Simulation summary

We ran transition-state theory on ωB97M-V//r2SCAN+rVV10 on (cyclopentadienyl)trimethoxohafnium adsorbed on a full inhibitor layer of butanethiol (bound by BuSH + OH* → C4H9S* + H2O; 3.3 per nm²) on a-HfO2 with a surface OH coverage of 6.7 per nm² (lateral cell area: 1.19 nm²) (remark: not checked against measurements; one patch of a glass that a learned potential made; with estimated vibrations) and found that its Arrhenius activation energy of molecular desorption (250 °C) is 0.72 eV, its log10 of the rate constant of molecular desorption in s⁻¹ (150 °C) is 9.7, its log10 of the rate constant of molecular desorption in s⁻¹ (250 °C) is 11.4 and its log10 of the rate constant of molecular desorption in s⁻¹ (350 °C) is 12.5.
When (1,3-cyclohexadiene)(p-cymene)ruthenium adsorbed on wurtzite CoO(0001) with 5.7 bridging OH per nm² (a model of cobalt's native oxide) (1.40 nm² cell) is calculated with transition-state theory on HSE06-D3(BJ)//r2SCAN+rVV10 (remark: not checked against measurements), the Arrhenius activation energy of molecular desorption (250 °C) is 1.12 eV, the log10 of the rate constant of molecular desorption in s⁻¹ (150 °C) is 5.4, the log10 of the rate constant of molecular desorption in s⁻¹ (250 °C) is 7.9, the log10 of the rate constant of molecular desorption in s⁻¹ (350 °C) is 9.7 and the log10 of the rate constant of molecular desorption in s⁻¹ (450 °C) is 10.9.
When bis(ethylcyclopentadienyl)ruthenium adsorbed on a full inhibitor layer of 1,3-diisopropylimidazol-2-ylidene (bound by IiPr → C9H15N2* + ½ H2; 1.7 per nm²), less one molecule per cell, on pristine (100) surface of TiN (lateral cell area: 1.78 nm²) is calculated with transition-state theory on rev-vdW-DF2//r2SCAN+rVV10 (remark: not checked against measurements; its electronic state is in doubt; with estimated vibrations), the Arrhenius activation energy of molecular desorption (250 °C) is 0.87 eV, the log10 of the rate constant of molecular desorption in s⁻¹ (150 °C) is 7.8, the log10 of the rate constant of molecular desorption in s⁻¹ (250 °C) is 9.9 and the log10 of the rate constant of molecular desorption in s⁻¹ (350 °C) is 11.2.
We ran transition-state theory on r2SCAN+rVV10 on trimethylaluminium adsorbed on model ruthenium native oxide, disordered RuO2 on Ru(0001), OH density 3.8 per nm² (lateral cell area: 1.57 nm²) (remark: not checked against measurements; a lower, reacted state exists; includes a change of the surface's moments; includes a rearrangement of the surface; one patch of a glass that a learned potential made) and found that its Arrhenius activation energy of molecular desorption (250 °C) is 2.17 eV, its log10 of the prefactor of molecular desorption in s⁻¹ (250 °C) is 19.8, its log10 of the rate constant of molecular desorption in s⁻¹ (150 °C) is -6.1, its log10 of the rate constant of molecular desorption in s⁻¹ (250 °C) is -1.1, its log10 of the rate constant of molecular desorption in s⁻¹ (350 °C) is 2.3 and its log10 of the rate constant of molecular desorption in s⁻¹ (450 °C) is 4.7.
We ran transition-state theory on r2SCAN+rVV10 on tetrakis(dimethylamido)hafnium adsorbed on hydroxylated rutile SnO2(110) carrying 4.7 terminal OH per nm² and 4.7 bridging OH per nm² (lateral cell area: 1.29 nm²) (remark: not checked against measurements; a lower, reacted state exists; an electron probably moves on adsorption; sensitive to the slab's thickness) and found that its Arrhenius activation energy of molecular desorption (250 °C) is 1.14 eV, its log10 of the prefactor of molecular desorption in s⁻¹ (250 °C) is 20.8, its log10 of the rate constant of molecular desorption in s⁻¹ (150 °C) is 7.3, its log10 of the rate constant of molecular desorption in s⁻¹ (250 °C) is 9.9, its log10 of the rate constant of molecular desorption in s⁻¹ (350 °C) is 11.6 and its log10 of the rate constant of molecular desorption in s⁻¹ (450 °C) is 12.8.
When tris(methylcyclopentadienyl)yttrium adsorbed on clean W(110) surface (lateral cell area: 1.13 nm²) is calculated with transition-state theory on rev-vdW-DF2//r2SCAN+rVV10 (remark: this method missed its lab check on desorption; crowded by its periodic images; the adsorbed molecule has a nearly broken bond), the Arrhenius activation energy of molecular desorption (250 °C) is 3.45 eV, the log10 of the rate constant of molecular desorption in s⁻¹ (150 °C) is -21.0, the log10 of the rate constant of molecular desorption in s⁻¹ (250 °C) is -13.1, the log10 of the rate constant of molecular desorption in s⁻¹ (350 °C) is -7.8 and the log10 of the rate constant of molecular desorption in s⁻¹ (450 °C) is -4.0.
We ran transition-state theory on rev-vdW-DF2//r2SCAN+rVV10 on bis(ethylcyclopentadienyl)ruthenium adsorbed on a full inhibitor layer of trimethoxy(propyl)silane (bound by Si(nPr)(OMe)3 → SiC6H15O3* + ½ H2; 1.4 per nm²) on clean Co(0001) surface (lateral cell area: 1.47 nm²) (remark: not checked against measurements; the inhibitors move aside, over an unknown barrier; with estimated vibrations) and found that its Arrhenius activation energy of molecular desorption (250 °C) is 0.67 eV, its log10 of the rate constant of molecular desorption in s⁻¹ (150 °C) is 10.3, its log10 of the rate constant of molecular desorption in s⁻¹ (250 °C) is 11.8 and its log10 of the rate constant of molecular desorption in s⁻¹ (350 °C) is 12.8.
When H2O adsorbed on a full inhibitor layer of methanethiol (bound by MeSH → CH3S* + ½ H2; 6.3 per nm²) on clean Ru(0001) surface (lateral cell area: 1.57 nm²) is calculated with transition-state theory on optB88-vdW//r2SCAN+rVV10 (remark: r2SCAN+rVV10 missed its lab check on layers' densities and losses), the Arrhenius activation energy of molecular desorption (250 °C) is 0.36 eV, the log10 of the rate constant of molecular desorption in s⁻¹ (150 °C) is 11.0, the log10 of the rate constant of molecular desorption in s⁻¹ (250 °C) is 11.9, the log10 of the rate constant of molecular desorption in s⁻¹ (350 °C) is 12.4 and the log10 of the rate constant of molecular desorption in s⁻¹ (450 °C) is 12.8.
When MoO2Cl2 adsorbed on a full inhibitor layer of phenylphosphonic acid (bound by PhPO3H2 + OH* → PC6H6O3* + H2O; 3.4 per nm²) on a-SiO2 with a surface OH coverage of 4.1 per nm² (lateral cell area: 1.45 nm²) is calculated with transition-state theory on HSE06-D3(BJ)//r2SCAN+rVV10 (remark: not checked against measurements; one patch of a glass that a learned potential made; the slab has a lower form; with estimated vibrations), the Arrhenius activation energy of molecular desorption (400 °C) is 1.13 eV, the log10 of the rate constant of molecular desorption in s⁻¹ (250 °C) is 7.0, the log10 of the rate constant of molecular desorption in s⁻¹ (400 °C) is 9.5 and the log10 of the rate constant of molecular desorption in s⁻¹ (550 °C) is 11.0.
We ran transition-state theory on optB88-vdW//r2SCAN+rVV10 on HfCl4 adsorbed on a full inhibitor layer of aniline (bound by aniline → aniline*; 0.9 per nm²) on amorphous Al2O3 with 7.2 F per nm² (1.11 nm² cell) (remark: not checked against measurements; one patch of a glass that a learned potential made; the slab has a lower form; with estimated vibrations) and found that its Arrhenius activation energy of molecular desorption (250 °C) is 1.29 eV, its log10 of the rate constant of molecular desorption in s⁻¹ (150 °C) is 2.7, its log10 of the rate constant of molecular desorption in s⁻¹ (250 °C) is 5.7 and its log10 of the rate constant of molecular desorption in s⁻¹ (350 °C) is 7.7.
We ran transition-state theory on optB88-vdW//r2SCAN+rVV10 on tetrakis(dimethylamido)molybdenum adsorbed on amorphous WO3 with 4.1 OH/nm² (model of the native oxide on W) (lateral cell area: 1.46 nm²) (remark: not checked against measurements; one patch of a glass that a learned potential made) and found that its Arrhenius activation energy of molecular desorption (250 °C) is 2.02 eV, its log10 of the rate constant of molecular desorption in s⁻¹ (150 °C) is -3.0, its log10 of the rate constant of molecular desorption in s⁻¹ (250 °C) is 1.7, its log10 of the rate constant of molecular desorption in s⁻¹ (350 °C) is 4.8 and its log10 of the rate constant of molecular desorption in s⁻¹ (450 °C) is 7.0.
When MoOCl4 adsorbed on bare Rh(111) (0.99 nm² cell) is calculated with transition-state theory on rev-vdW-DF2//r2SCAN+rVV10 (remark: this method missed its lab check on desorption; a lower, reacted state exists; its electronic state is in doubt; r2SCAN+rVV10's magnetism here may be an artefact), the Arrhenius activation energy of molecular desorption (250 °C) is 3.17 eV, the log10 of the rate constant of molecular desorption in s⁻¹ (150 °C) is -20.7, the log10 of the rate constant of molecular desorption in s⁻¹ (250 °C) is -13.4, the log10 of the rate constant of molecular desorption in s⁻¹ (350 °C) is -8.5 and the log10 of the rate constant of molecular desorption in s⁻¹ (450 °C) is -5.0.
When MoO2Cl2 adsorbed on a full inhibitor layer of butanethiol (bound by BuSH → C4H9S* + ½ H2; 5.0 per nm²) on Mo(110) surface covered by half a monolayer of oxygen on triply coordinated sites in a (2×1) pattern (lateral cell area: 1.82 nm²) is calculated with transition-state theory on r2SCAN+rVV10 (remark: not checked against measurements; with estimated vibrations), the Arrhenius activation energy of molecular desorption (400 °C) is 0.58 eV, the log10 of the prefactor of molecular desorption in s⁻¹ (400 °C) is 16.4, the log10 of the rate constant of molecular desorption in s⁻¹ (250 °C) is 10.8, the log10 of the rate constant of molecular desorption in s⁻¹ (400 °C) is 12.1 and the log10 of the rate constant of molecular desorption in s⁻¹ (550 °C) is 12.8.
We ran transition-state theory on optB88-vdW//r2SCAN+rVV10 on MoOF4 adsorbed on bare cubic TaN(100), distorted (1.54 nm² cell) (remark: not checked against measurements; a structure isn't fully relaxed; its electronic state is in doubt; the ideal slab's distortion is peculiar to this cell) and found that its Arrhenius activation energy of molecular desorption (250 °C) is 5.71 eV, its log10 of the rate constant of molecular desorption in s⁻¹ (150 °C) is -49.0, its log10 of the rate constant of molecular desorption in s⁻¹ (250 °C) is -36.0, its log10 of the rate constant of molecular desorption in s⁻¹ (350 °C) is -27.2 and its log10 of the rate constant of molecular desorption in s⁻¹ (450 °C) is -20.9.
When MoO2Cl2 adsorbed on hydroxyl-covered hexagonal La2O3(0001) (OH coverage 10.0 nm⁻²) (lateral cell area: 1.20 nm²) is calculated with transition-state theory on ωB97M-V//r2SCAN+rVV10 (remark: not checked against measurements; includes a surface proton's move; the slab has a lower form; the surface has many forms, and lower ones may exist), the Arrhenius activation energy of molecular desorption (250 °C) is 2.97 eV, the log10 of the rate constant of molecular desorption in s⁻¹ (150 °C) is -16.5, the log10 of the rate constant of molecular desorption in s⁻¹ (250 °C) is -9.7, the log10 of the rate constant of molecular desorption in s⁻¹ (350 °C) is -5.1 and the log10 of the rate constant of molecular desorption in s⁻¹ (450 °C) is -1.8.
When HfCl4 adsorbed on a full inhibitor layer of pinacolborane (bound by HBpin + H* → BC6H12O2* + H2; 1.7 per nm²), less one molecule per cell, on amorphous Si3N4 film surface with NH2 and NH site densities of 4.3 and 4.3 nm⁻², respectively (lateral cell area: 1.16 nm²) is calculated with transition-state theory on ωB97M-V//r2SCAN+rVV10 (remark: not checked against measurements; one patch of a glass that a learned potential made; the slab has a lower form; with estimated vibrations), the Arrhenius activation energy of molecular desorption (250 °C) is 2.22 eV, the log10 of the rate constant of molecular desorption in s⁻¹ (150 °C) is -7.3, the log10 of the rate constant of molecular desorption in s⁻¹ (250 °C) is -2.2 and the log10 of the rate constant of molecular desorption in s⁻¹ (350 °C) is 1.2.
When bis(ethylcyclopentadienyl)ruthenium adsorbed on a full inhibitor layer of (dimethylamino)trimethylsilane (bound by SiMe3(NMe2) + H* → SiC3H9* + C2H7N; 2.7 per nm²), less one molecule per cell, on amorphous MoO3 with 4.1 OH/nm² (model of the native oxide on Mo) (lateral cell area: 1.46 nm²) is calculated with transition-state theory on HSE06-D3(BJ)//r2SCAN+rVV10 (remark: not checked against measurements; one patch of a glass that a learned potential made; with estimated vibrations), the Arrhenius activation energy of molecular desorption (250 °C) is 0.98 eV, the log10 of the rate constant of molecular desorption in s⁻¹ (150 °C) is 6.6, the log10 of the rate constant of molecular desorption in s⁻¹ (250 °C) is 8.8 and the log10 of the rate constant of molecular desorption in s⁻¹ (350 °C) is 10.3.
We ran transition-state theory on optB88-vdW//r2SCAN+rVV10 on HfCl4 adsorbed on a full inhibitor layer of 1,2-ethanedithiol (bound by ethanedithiol → C2H5S2* + ½ H2; 6.1 per nm²) on clean Cu(111) surface (lateral cell area: 1.48 nm²) (remark: not checked against measurements; with estimated vibrations) and found that its Arrhenius activation energy of molecular desorption (250 °C) is 0.76 eV, its log10 of the rate constant of molecular desorption in s⁻¹ (150 °C) is 7.8, its log10 of the rate constant of molecular desorption in s⁻¹ (250 °C) is 9.6 and its log10 of the rate constant of molecular desorption in s⁻¹ (350 °C) is 10.7.
When (cyclopentadienyl)tris(dimethylamido)hafnium adsorbed on Si(100)-(2×1), with one OH and one H on each dimer, and every OH on the same side of the row (1.18 nm² cell) is calculated with transition-state theory on optB88-vdW//r2SCAN+rVV10 (remark: not checked against measurements), the Arrhenius activation energy of molecular desorption (250 °C) is 1.04 eV, the log10 of the rate constant of molecular desorption in s⁻¹ (150 °C) is 8.2, the log10 of the rate constant of molecular desorption in s⁻¹ (250 °C) is 10.6 and the log10 of the rate constant of molecular desorption in s⁻¹ (350 °C) is 12.2.
We ran transition-state theory on r2SCAN+rVV10 on bis(ethylcyclopentadienyl)ruthenium adsorbed on a full inhibitor layer of (dimethylamino)trimethylsilane (bound by SiMe3(NMe2) → SiC5H14N* + ½ H2; 1.9 per nm²), less one molecule per cell, on bare Ir(111) (1.59 nm² cell) (remark: not checked against measurements; with estimated vibrations) and found that its Arrhenius activation energy of molecular desorption (250 °C) is 1.22 eV, its log10 of the prefactor of molecular desorption in s⁻¹ (250 °C) is 18.2, its log10 of the rate constant of molecular desorption in s⁻¹ (150 °C) is 3.7, its log10 of the rate constant of molecular desorption in s⁻¹ (250 °C) is 6.5 and its log10 of the rate constant of molecular desorption in s⁻¹ (350 °C) is 8.4.
We ran transition-state theory on r2SCAN+rVV10 on MoF6 adsorbed on a-InGaZnO4 with a surface OH coverage of 6.9 per nm² (lateral cell area: 1.16 nm²) (remark: not checked against measurements; a lower, reacted state exists; includes a rearrangement of the surface; one patch of a glass that a learned potential made; the slab has a lower form) and found that its Arrhenius activation energy of molecular desorption (250 °C) is 2.25 eV, its log10 of the prefactor of molecular desorption in s⁻¹ (250 °C) is 17.9, its log10 of the rate constant of molecular desorption in s⁻¹ (150 °C) is -8.9, its log10 of the rate constant of molecular desorption in s⁻¹ (250 °C) is -3.8, its log10 of the rate constant of molecular desorption in s⁻¹ (350 °C) is -0.3 and its log10 of the rate constant of molecular desorption in s⁻¹ (450 °C) is 2.2.
We ran transition-state theory on rev-vdW-DF2//r2SCAN+rVV10 on H2O adsorbed on a full inhibitor layer of butylphosphonic acid (bound by BuPO3H2 → PC4H10O3* + H*; 3.8 per nm²) on clean TiSi2(001) with the C54 structure (lateral cell area: 1.57 nm²) (remark: r2SCAN+rVV10 missed its lab check on layers' densities and losses; includes a rearrangement of the surface; the slab has a lower form) and found that its Arrhenius activation energy of molecular desorption (250 °C) is 0.60 eV, its log10 of the rate constant of molecular desorption in s⁻¹ (150 °C) is 9.6, its log10 of the rate constant of molecular desorption in s⁻¹ (250 °C) is 11.0, its log10 of the rate constant of molecular desorption in s⁻¹ (350 °C) is 11.9 and its log10 of the rate constant of molecular desorption in s⁻¹ (450 °C) is 12.6.